Relaxed structures from a DFT study of Te on As's site next to a vacancy of Al in AlAs (F-43m)

They can include metastable forms and reference structures, such as a clean host or a free molecule. Learned potentials proposed many of the starting structures, and made any amorphous part.

A periodic cell (Al127As127Te, net moment 2 μB), relaxed in HSE06:
255
Lattice="-11.3653 11.3653 11.3653 11.3653 -11.3653 11.3653 11.3653 11.3653 -11.3653" pbc="T T T"
Al 8.525 11.363 -8.526
As 7.093 7.11 -7.095
As 9.947 9.944 -7.106
As 7.107 12.786 -7.106
Al 8.525 8.533 -5.684
Al 14.208 8.514 -5.695
Al 5.685 11.367 -5.686
Al 11.41 5.732 -5.64
As 9.935 7.11 -4.252
As 7.104 9.946 -4.263
As 12.789 9.938 -4.268
As 4.268 12.788 -4.268
As 4.26 18.467 -4.262
As 7.069 4.277 -4.229
As 12.795 4.264 -4.246
Al 5.661 2.836 -2.82
Al 11.365 2.845 -2.831
Al 17.055 2.846 -2.839
Al 8.523 5.685 -2.827
Al 14.217 5.688 -2.831
Al 5.683 8.526 -2.842
Al 11.368 8.529 -2.837
Al 2.846 11.371 -2.847
Al 8.527 11.367 -2.844
Al 5.685 14.209 -2.844
Al 2.844 17.048 -2.832
As 1.417 1.418 -1.416
As 7.096 1.418 -1.412
As 12.787 1.422 -1.417
As 18.472 1.419 -1.419
As 4.249 4.264 -1.408
As 9.944 4.263 -1.413
As 15.634 4.263 -1.415
As 1.42 7.105 -1.422
As 7.101 7.107 -1.416
As 12.788 7.106 -1.417
As 4.266 9.947 -1.425
As 9.945 9.947 -1.42
As 1.449 12.804 -1.43
As 7.109 12.788 -1.427
As 4.269 15.624 -1.428
As 1.413 18.443 -1.4
Al 5.675 -0.007 0.006
Al 11.364 0.001 0.003
Al 2.833 2.839 0.008
Al 8.52 2.839 0.005
Al 14.211 2.842 0.003
Al -0.001 5.685 0
Al 5.681 5.682 0.004
Al 11.368 5.685 0.005
Al 2.848 8.523 -0.007
Al 8.525 8.527 0.003
Al 0.043 11.37 -0.029
Al 5.688 11.371 -0.006
Al 2.81 14.27 0.031
Al 5.673 17.048 -0.003
Al 2.84 19.869 0.001
Al 0.001 22.723 0.004
Al 0.076 16.955 0.069
As 12.785 -1.419 1.422
As -1.419 1.419 1.42
As 4.257 1.418 1.424
As 9.942 1.419 1.423
As 15.631 1.419 1.421
As 1.416 4.264 1.425
As 7.101 4.262 1.423
As 12.788 4.262 1.422
As -1.42 7.108 1.421
As 4.263 7.105 1.421
As 9.945 7.104 1.422
As 1.428 9.943 1.413
As 7.105 9.948 1.419
As 4.271 12.804 1.392
As 4.241 18.443 1.428
As -1.397 18.452 1.402
As 1.42 21.299 1.421
As 1.311 15.436 1.531
Al 11.363 -2.841 2.841
Al 17.043 -2.836 2.838
Al 2.837 -0.008 2.84
Al 8.518 -0.005 2.841
Al 14.206 0.003 2.841
Al -0.002 2.84 2.842
Al 5.679 2.84 2.842
Al 11.364 2.841 2.842
Al 17.05 2.842 2.842
Al -2.84 5.686 2.842
Al 2.841 5.685 2.842
Al 8.524 5.682 2.842
Al 14.208 5.684 2.843
Al 0.004 8.53 2.837
Al 5.688 8.525 2.838
Al 11.366 8.524 2.843
Al 2.87 11.37 2.798
Al 8.525 11.367 2.842
Al 5.68 14.203 2.839
Al 2.772 16.955 2.765
Al -0.002 19.878 2.843
Al -2.842 11.373 2.867
Te -1.299 15.45 4.14
As 4.264 15.644 4.243
As 1.439 18.452 4.238
As 7.105 -4.261 4.261
As 12.784 -4.261 4.261
As 4.263 -1.424 4.26
As 9.944 -1.42 4.261
As 15.626 -1.418 4.261
As 1.421 1.419 4.26
As 7.101 1.42 4.261
As 12.786 1.423 4.262
As -1.42 4.264 4.261
As 4.261 4.264 4.262
As 9.944 4.262 4.262
As 15.629 4.262 4.261
As -4.263 7.104 4.262
As 1.42 7.108 4.26
As 7.105 7.104 4.263
As 12.784 7.101 4.262
As -1.424 9.941 4.265
As 4.266 9.949 4.258
As 9.945 9.945 4.262
As 1.5 12.729 4.311
As 7.107 12.789 4.261
Al 11.364 -5.683 5.682
Al 17.033 -5.681 5.684
Al 8.523 -2.84 5.68
Al 14.203 -2.839 5.681
Al 0.002 -0.002 5.682
Al 5.681 -0.002 5.68
Al 11.364 0.001 5.681
Al -2.839 2.842 5.68
Al 2.839 2.842 5.68
Al 8.522 2.842 5.681
Al 14.206 2.844 5.684
Al -5.684 5.683 5.684
Al -0.001 5.686 5.681
Al 5.682 5.685 5.682
Al 11.366 5.68 5.685
Al -2.847 8.522 5.688
Al 2.84 8.532 5.676
Al 8.526 8.525 5.683
Al 14.202 8.519 5.687
Al -0.026 11.373 5.682
Al 5.686 11.37 5.679
Al 11.365 11.36 5.689
Al 2.865 14.24 5.679
Al -2.922 14.17 5.763
As 7.103 -7.099 7.102
As 12.783 -7.103 7.105
As 4.264 -4.262 7.102
As 9.944 -4.261 7.102
As 15.622 -4.258 7.105
As 7.104 -1.419 7.103
As 12.787 -1.417 7.101
As -1.418 1.42 7.1
As 4.26 1.419 7.1
As 9.945 1.423 7.1
As -4.258 4.262 7.099
As 1.419 4.263 7.1
As 7.105 4.266 7.103
As 12.787 4.263 7.105
As -1.421 7.104 7.104
As 4.259 7.11 7.099
As 9.945 7.104 7.102
As -4.267 9.943 7.108
As 7.103 9.947 7.102
As 12.782 9.935 7.112
As 1.419 9.954 7.1
As -7.113 12.783 7.11
As -1.432 12.781 7.128
As 4.266 12.79 7.104
Al 11.364 -8.525 8.527
Al 8.524 -5.68 8.524
Al 14.203 -5.683 8.525
Al 5.684 -2.84 8.523
Al 11.368 -2.841 8.518
Al 2.841 -0.003 8.52
Al 8.527 0.005 8.52
Al -0.001 2.842 8.522
Al 5.679 2.846 8.517
Al 11.367 2.838 8.526
Al -2.843 5.683 8.525
Al 2.838 5.687 8.517
Al 8.532 5.683 8.525
Al -5.687 8.52 8.528
Al -0.004 8.527 8.524
Al 5.683 8.526 8.522
Al 11.37 8.505 8.539
Al -8.53 11.358 8.531
Al -2.851 11.354 8.542
Al 2.841 11.372 8.523
Al 8.527 11.363 8.525
As 9.944 -7.101 9.945
As 7.107 -4.255 9.947
As 4.264 -1.418 9.945
As 9.948 -1.416 9.94
As 1.42 1.419 9.94
As 7.102 1.424 9.941
As -1.42 4.262 9.943
As 4.256 4.263 9.937
As 9.963 4.278 9.943
As -4.263 7.102 9.946
As 1.42 7.107 9.942
As 7.104 7.103 9.942
As -7.108 9.938 9.949
As 4.261 9.947 9.942
As 9.947 9.941 9.944
As -1.422 9.94 9.953
Al 8.527 2.875 11.341
Al 8.526 -8.524 11.367
Al 5.689 -5.678 11.369
Al 2.843 -2.837 11.367
Al 8.53 -2.833 11.367
Al 0 0.003 11.366
Al 5.683 0.007 11.365
Al -2.843 2.844 11.365
Al 2.838 2.842 11.361
Al -0.002 5.684 11.363
Al 5.672 5.688 11.354
Al -2.846 8.519 11.37
Al 2.839 8.528 11.363
Al 8.536 8.514 11.364
Al 5.686 11.363 11.365
As 9.896 1.364 12.706
As 7.107 -7.102 12.787
As 4.264 -4.259 12.786
As 1.419 -1.419 12.786
As 7.106 -1.411 12.788
As -1.421 1.423 12.785
As 4.258 1.422 12.785
As -4.264 4.263 12.784
As 1.419 4.262 12.784
As 7.087 4.264 12.777
As -1.421 7.101 12.787
As 4.258 7.106 12.784
As -4.271 9.935 12.79
As 7.109 9.938 12.783
Al 5.683 -2.839 14.211
Al 2.838 0.001 14.208
Al -0.002 2.841 14.207
Al 5.672 2.845 14.206
Al -2.844 5.68 14.205
Al 2.836 5.685 14.204
Al 8.481 5.732 14.161
Al -5.698 8.505 14.202
As 4.253 -1.425 15.628
As 1.418 1.419 15.63
As 7.078 1.416 15.638
As -1.421 4.262 15.627
As 4.254 4.263 15.628
Al -2.84 2.842 17.05
Al -5.684 5.683 17.04
Al 5.664 -0.011 17.057
Al 2.836 2.839 17.051
As -1.42 1.42 18.47

A periodic cell (Al127As127Te, charge -1, net moment 1 μB), relaxed in HSE06:
255
Lattice="-11.3653 11.3653 11.3653 11.3653 -11.3653 11.3653 11.3653 11.3653 -11.3653" pbc="T T T"
As 9.925 12.77 -9.915
Te 12.677 9.797 -9.797
Al 8.6 11.265 -8.428
As 10.092 9.8 -7.193
As 7.136 7.107 -7.107
As 7.12 12.767 -7.111
As 12.835 7.034 -7.034
Al 5.706 5.702 -5.702
Al 11.307 5.678 -5.678
Al 17.036 5.687 -5.687
Al 8.572 8.607 -5.745
Al 11.262 11.312 -5.727
Al 5.694 11.366 -5.68
Al 8.517 14.193 -5.68
Al 5.68 17.045 -5.682
As 7.103 4.265 -4.265
As 12.775 4.266 -4.266
As 18.46 4.264 -4.264
As 4.268 7.102 -4.267
As 9.917 7.125 -4.268
As 15.616 7.111 -4.267
As 7.103 9.94 -4.263
As 4.261 12.784 -4.263
Al 11.361 8.521 -2.855
Al 8.516 11.368 -2.852
Al 5.685 2.847 -2.847
Al 11.363 2.84 -2.84
Al 17.05 2.836 -2.836
Al 8.524 5.693 -2.849
Al 14.198 5.685 -2.845
Al 5.685 8.53 -2.847
Al 2.842 11.365 -2.843
Al 5.68 14.206 -2.841
As 1.424 1.425 -1.425
As 7.105 1.423 -1.423
As 12.788 1.42 -1.42
As 18.47 1.415 -1.415
As 4.262 4.265 -1.424
As 9.942 4.265 -1.423
As 15.624 4.263 -1.425
As 1.421 7.102 -1.422
As 7.1 7.105 -1.42
As 12.782 7.105 -1.422
As 4.26 9.943 -1.42
As 9.942 9.946 -1.427
As 7.101 12.786 -1.418
As 4.258 15.625 -1.422
Al 5.688 0.002 -0.002
Al 11.369 -0.002 0.002
Al 17.08 -0.025 0.025
Al 22.679 0.036 -0.036
Al 8.527 2.844 -0.002
Al 14.214 2.835 0.003
Al 19.891 2.827 0.016
Al 2.838 2.852 -0.001
Al 5.683 5.687 -0.001
Al 11.367 5.681 -0.002
Al 17.046 5.679 0.001
Al 2.839 8.526 0
Al 8.525 8.527 -0.005
Al 14.204 8.522 -0.002
Al -0.003 11.37 0.003
Al 5.679 11.366 0
Al 11.362 11.362 -0.005
Al 2.829 14.209 0
Al 8.525 14.203 -0.001
Al 5.689 17.038 -0.006
As 7.104 -1.421 1.42
As 12.79 -1.421 1.421
As 18.51 -1.435 1.434
As 4.28 1.444 1.412
As 9.945 1.421 1.42
As 15.638 1.413 1.419
As 1.417 4.264 1.422
As 7.11 4.27 1.419
As 12.788 4.259 1.42
As 18.465 4.259 1.422
As -1.422 7.101 1.421
As 4.26 7.104 1.422
As 9.946 7.106 1.419
As 15.626 7.102 1.421
As 1.419 9.945 1.421
As 7.102 9.945 1.42
As 12.784 9.944 1.42
As 4.257 12.787 1.419
As 1.393 15.628 1.391
As -1.273 18.558 1.565
Al 5.68 -2.84 2.84
Al 11.369 -2.841 2.841
Al 17.08 -2.845 2.845
Al 8.525 0.001 2.842
Al 14.218 -0.005 2.844
Al 0.001 2.829 2.84
Al 11.368 2.84 2.843
Al 17.061 2.824 2.849
Al 5.693 2.857 2.844
Al -2.841 5.676 2.843
Al 2.84 5.682 2.842
Al 8.528 5.688 2.843
Al 14.208 5.678 2.843
Al 0 8.523 2.841
Al 5.683 8.524 2.842
Al 11.366 8.524 2.842
Al -2.84 11.37 2.838
Al 2.839 11.367 2.843
Al 8.523 11.365 2.841
Al -0.004 14.22 2.844
Al 5.678 14.205 2.84
Al 2.819 17.037 2.798
Al 2.887 0.072 2.885
As -1.449 15.633 4.24
As 7.1 -4.262 4.262
As 12.79 -4.261 4.261
As 4.274 -1.411 4.269
As 9.944 -1.423 4.261
As 15.638 -1.423 4.26
As 1.397 1.419 4.291
As 7.105 1.424 4.263
As 12.788 1.417 4.259
As -1.423 4.255 4.263
As 4.258 4.262 4.266
As 9.946 4.263 4.262
As 15.631 4.255 4.259
As -4.262 7.101 4.261
As 1.42 7.103 4.264
As 7.103 7.104 4.264
As 12.785 7.101 4.262
As -1.419 9.946 4.259
As 4.26 9.944 4.263
As 9.943 9.944 4.264
As 1.417 12.787 4.26
As 7.1 12.786 4.264
As 4.251 15.633 4.254
Al 11.367 -5.68 5.68
Al 2.82 -2.799 5.694
Al 8.523 -2.843 5.684
Al 14.217 -2.839 5.678
Al 5.689 0.006 5.693
Al 11.367 -0.003 5.68
Al 2.829 2.84 5.686
Al 8.525 2.844 5.685
Al 14.208 2.838 5.681
Al -0.003 5.677 5.681
Al 5.68 5.682 5.686
Al 11.362 5.685 5.688
Al -2.837 8.522 5.677
Al 2.843 8.522 5.687
Al 8.524 8.522 5.69
Al 14.205 8.523 5.683
Al 0.001 11.367 5.684
Al 5.681 11.364 5.686
Al -2.842 14.214 5.672
Al 2.832 14.211 5.68
Al 8.521 14.205 5.687
As 12.786 -7.102 7.102
As 9.943 -4.265 7.104
As 1.393 -1.391 7.103
As 7.106 -1.422 7.108
As 12.788 -1.424 7.101
As -1.421 1.43 7.112
As 4.258 1.422 7.105
As 9.945 1.415 7.099
As -4.264 4.262 7.103
As 1.419 4.267 7.11
As 7.101 4.262 7.103
As 12.784 4.255 7.098
As -1.419 7.103 7.102
As 4.266 7.106 7.11
As 9.942 7.102 7.11
As 15.623 7.099 7.103
As -4.255 9.946 7.095
As 1.423 9.946 7.106
As 7.1 9.943 7.106
As 12.782 9.943 7.101
As -1.423 12.788 7.1
As 4.259 12.79 7.102
As 9.939 12.781 7.11
Al 11.363 -8.521 8.521
Al 8.521 -5.687 8.525
Al 14.211 -5.677 8.517
Al 5.678 -2.84 8.526
Al 11.366 -2.841 8.523
Al 2.829 0 8.521
Al 8.525 0.001 8.527
Al -0.005 2.842 8.526
Al 5.68 2.841 8.524
Al 11.36 2.839 8.523
Al -2.84 5.68 8.521
Al 2.842 5.684 8.527
Al 8.517 5.679 8.537
Al 14.194 5.68 8.525
Al -5.672 8.521 8.508
Al 0.002 8.522 8.525
Al 5.696 8.516 8.541
Al 11.366 8.525 8.536
Al 8.525 11.349 8.538
Al -2.839 11.367 8.521
Al 2.849 11.362 8.53
As 9.939 -7.11 9.949
As 7.1 -4.264 9.944
As 4.257 -1.419 9.944
As 9.945 -1.422 9.946
As 1.419 1.425 9.949
As 7.101 1.418 9.944
As 12.784 1.417 9.94
As 4.261 4.263 9.946
As 9.945 4.253 9.935
As -4.26 7.102 9.941
As 1.423 7.106 9.949
As 12.762 7.074 9.946
As -1.42 9.945 9.944
As -7.085 9.953 9.921
As -1.42 4.266 9.95
As 7.12 7.111 9.963
As 4.273 9.946 9.953
As 9.925 9.915 9.961
Al -8.478 8.481 11.293
Al 11.363 -5.684 11.363
Al 8.523 -2.841 11.366
Al 5.679 0 11.364
Al 2.842 2.842 11.366
Al 8.516 2.852 11.362
Al 0.002 5.685 11.368
Al 5.694 5.68 11.364
Al 11.261 5.727 11.418
Al -2.841 8.523 11.364
Al 2.852 8.522 11.37
Al 8.6 8.427 11.465
As 7.102 -1.42 12.786
As -1.42 1.419 12.787
As 4.26 1.419 12.787
As 9.942 1.427 12.784
As -4.259 4.257 12.787
As 1.422 4.265 12.789
As 7.102 4.262 12.791
As -7.092 7.096 12.776
As -1.421 7.104 12.789
As 4.273 7.105 12.788
Al 8.572 5.745 14.124
Al 5.683 -2.843 14.206
Al 2.839 0 14.205
Al 0.001 2.842 14.206
Al 5.685 2.847 14.2
Al -2.843 5.682 14.208
Al 2.851 5.687 14.204
As 4.26 -1.422 15.626
As 1.421 1.422 15.628
As 7.1 1.42 15.625
As -1.422 4.261 15.63
As 4.268 4.267 15.628
Al -0.002 0.002 17.049
Al 5.683 0.001 17.043
Al 2.846 2.848 17.042
As 4.262 1.424 18.465
Al 2.838 0.001 19.878

A periodic cell (Al127As127Te, charge -2), relaxed in HSE06:
255
Lattice="-11.3653 11.3653 11.3653 11.3653 -11.3653 11.3653 11.3653 11.3653 -11.3653" pbc="T T T"
Te 12.649 9.808 -9.808
Al 8.575 11.286 -8.424
As 12.666 7.223 -7.223
As 10.063 9.825 -7.223
As 7.139 7.109 -7.11
Al 11.446 5.753 -5.753
Al 8.593 8.605 -5.752
Al 5.713 5.705 -5.705
Al 17.03 5.677 -5.677
Al 14.127 8.424 -5.734
Al 11.265 11.286 -5.734
Al 5.695 11.366 -5.677
Al 8.517 14.19 -5.677
Al 5.679 17.047 -5.679
As 7.109 4.269 -4.269
As 12.776 4.268 -4.268
As 18.468 4.26 -4.26
As 4.27 7.103 -4.267
As 9.95 7.11 -4.299
As 7.108 9.936 -4.268
As 12.779 9.938 -4.294
As 4.26 12.786 -4.26
As 7.1 15.627 -4.26
As 4.257 18.466 -4.258
Al 5.692 2.851 -2.851
Al 8.546 5.705 -2.872
Al 14.207 5.677 -2.854
Al 11.362 8.522 -2.878
Al 8.517 11.366 -2.854
Al 11.374 2.849 -2.849
Al 17.051 2.835 -2.835
Al 2.848 5.688 -2.848
Al 5.69 8.533 -2.849
Al 2.839 11.371 -2.835
Al 5.675 14.21 -2.835
As 7.104 1.423 -1.423
As 12.785 1.42 -1.42
As 18.469 1.415 -1.415
As 4.264 4.263 -1.423
As 9.943 4.267 -1.43
As 15.627 4.26 -1.419
As 1.421 7.103 -1.422
As 7.108 7.103 -1.43
As 12.783 7.104 -1.432
As 4.26 9.944 -1.42
As 9.945 9.942 -1.432
As 1.421 12.792 -1.415
As 7.101 12.786 -1.419
As 4.256 15.628 -1.415
Al 5.687 -0.001 0
Al 11.369 -0.001 0.001
Al 17.072 -0.023 0.023
Al 22.678 0.043 -0.043
Al 2.84 2.847 0.001
Al 8.529 2.848 -0.007
Al 14.212 2.835 0.002
Al 19.889 2.831 0.015
Al 0 5.68 -0.001
Al 5.688 5.688 -0.007
Al 11.369 5.685 -0.011
Al 17.046 5.68 0.001
Al 2.839 8.528 0.001
Al 8.526 8.528 -0.011
Al 14.201 8.52 -0.011
Al -0.005 11.376 0.005
Al 5.676 11.371 0.002
Al 11.361 11.361 -0.011
Al 2.818 14.232 0.023
Al 8.521 14.206 0.001
Al 5.672 17.048 0.015
Al 2.884 19.838 -0.043
As 7.102 -1.423 1.423
As 12.789 -1.422 1.422
As 18.5 -1.427 1.427
As 4.274 1.433 1.418
As 9.944 1.421 1.419
As 15.632 1.415 1.42
As 21.282 1.41 1.445
As 1.417 4.261 1.423
As 7.108 4.268 1.418
As 12.785 4.262 1.418
As 18.463 4.263 1.423
As -1.421 7.101 1.423
As 4.262 7.103 1.419
As 9.946 7.105 1.416
As 1.419 9.948 1.422
As 7.103 9.945 1.418
As 12.784 9.943 1.417
As -1.42 12.797 1.423
As 4.256 12.792 1.42
As 7.103 15.622 1.423
As 1.413 15.659 1.427
As 4.251 18.441 1.445
As -1.302 18.588 1.54
Al 5.662 -2.84 2.84
Al 11.367 -2.841 2.841
Al 17.084 -2.844 2.844
Al 8.521 0.001 2.841
Al 14.217 -0.005 2.845
Al 0.001 2.821 2.84
Al 5.69 2.849 2.842
Al 11.367 2.842 2.841
Al 17.048 2.835 2.849
Al -2.84 5.675 2.845
Al 2.841 5.68 2.841
Al 8.528 5.687 2.84
Al 14.203 5.684 2.841
Al 0 8.526 2.841
Al 5.683 8.526 2.841
Al 11.365 8.524 2.839
Al 2.836 11.376 2.845
Al 8.524 11.363 2.841
Al -0.003 14.243 2.844
Al 5.676 14.208 2.85
Al 2.884 0.043 2.893
Al 2.762 17.099 2.941
As 7.092 -4.264 4.264
As 12.79 -4.26 4.26
As 4.251 -1.445 4.289
As 9.942 -1.423 4.262
As 15.638 -1.423 4.261
As 1.396 1.41 4.289
As 7.099 1.416 4.265
As 12.787 1.418 4.26
As 18.465 1.421 4.257
As -1.423 4.252 4.264
As 4.257 4.258 4.265
As 9.944 4.262 4.263
As 15.622 4.264 4.261
As -4.263 7.102 4.262
As 1.417 7.101 4.262
As 7.102 7.103 4.263
As 12.783 7.104 4.264
As -1.419 9.949 4.26
As 4.259 9.946 4.26
As 9.944 9.942 4.264
As -4.257 12.795 4.263
As 1.418 12.797 4.261
As 7.105 12.782 4.261
As 4.261 15.625 4.257
As -1.415 15.664 4.256
Al 11.366 -5.678 5.678
Al 8.515 -2.845 5.681
Al 14.217 -2.837 5.68
Al 5.672 -0.015 5.682
Al 11.365 -0.003 5.682
Al 2.826 2.831 5.682
Al 8.52 2.838 5.684
Al 14.205 2.84 5.685
Al -0.004 5.675 5.681
Al 5.679 5.679 5.684
Al 11.361 5.684 5.691
Al -2.838 8.525 5.678
Al 2.838 8.524 5.682
Al 8.525 8.52 5.691
Al -5.677 11.372 5.677
Al 0.003 11.376 5.68
Al 5.681 11.364 5.685
Al -2.819 14.237 5.66
Al 2.842 14.219 5.688
Al 8.522 14.204 5.686
As 12.788 -7.098 7.098
As 4.261 -4.257 7.106
As 9.943 -4.263 7.104
As 7.103 -1.423 7.108
As 12.788 -1.421 7.104
As -1.416 1.421 7.106
As 4.256 1.415 7.102
As 9.944 1.416 7.101
As 1.417 4.263 7.108
As 7.1 4.26 7.103
As 12.783 4.257 7.102
As -1.422 7.102 7.104
As 4.257 7.104 7.101
As 9.942 7.102 7.113
As -4.257 9.947 7.098
As 1.42 9.947 7.103
As 7.098 9.942 7.102
As 12.783 9.942 7.104
As -7.101 12.789 7.102
As -1.422 12.795 7.098
As 4.262 12.784 7.105
As 9.941 12.782 7.107
Al 11.364 -8.516 8.516
Al 8.522 -5.686 8.527
Al 5.676 -2.85 8.523
Al 11.365 -2.839 8.523
Al 2.818 -0.023 8.499
Al 8.521 -0.001 8.525
Al -0.009 2.835 8.523
Al 5.675 2.835 8.52
Al 11.356 2.842 8.53
Al -2.846 5.681 8.527
Al 2.84 5.68 8.525
Al 8.517 5.677 8.541
Al 14.191 5.683 8.534
Al -5.675 8.523 8.516
Al 0.001 8.524 8.523
Al 5.683 8.516 8.53
Al 11.366 8.525 8.544
Al -2.836 11.372 8.518
Al 2.847 11.363 8.53
Al 8.524 11.35 8.534
As 12.788 -9.932 9.932
As 9.941 -7.107 9.949
As 7.105 -4.262 9.949
As 4.256 -1.42 9.939
As 9.946 -1.419 9.947
As 1.421 1.415 9.939
As 7.101 1.419 9.944
As -1.421 4.264 9.949
As 4.26 4.26 9.944
As 9.949 4.259 9.945
As -4.267 7.101 9.949
As 1.421 7.105 9.947
As 7.1 7.108 9.945
As -7.092 9.947 9.932
As -1.422 9.946 9.944
As 4.267 9.945 9.95
As 12.761 7.076 9.955
As 9.917 9.92 9.955
Al 8.524 -2.841 11.368
Al 5.676 -0.002 11.359
Al 2.839 2.835 11.359
Al 8.517 2.854 11.364
Al -0.001 5.684 11.368
Al 5.694 5.677 11.364
Al 11.265 5.734 11.444
Al 8.574 8.424 11.444
Al -2.844 8.524 11.365
Al 2.852 8.52 11.37
As 4.259 -4.26 12.784
As 7.102 -1.418 12.786
As -1.419 1.418 12.785
As 4.26 1.419 12.787
As 1.423 4.262 12.786
As 7.108 4.267 12.795
As -1.423 7.104 12.789
As 4.273 7.104 12.788
Al 8.593 5.752 14.126
Al 5.682 -2.841 14.205
Al 2.839 -0.001 14.202
Al 8.525 0.011 14.203
Al -0.001 2.842 14.205
Al 5.69 2.849 14.197
Al -2.85 5.684 14.21
Al 2.852 5.685 14.203
As 4.262 -1.42 15.628
As 1.421 1.421 15.628
As -1.422 4.262 15.628
As 4.27 4.267 15.628
Al 2.848 2.848 17.042
Al 2.841 -2.841 17.05
Al 0 0.001 17.05
Al 2.84 -0.001 19.884
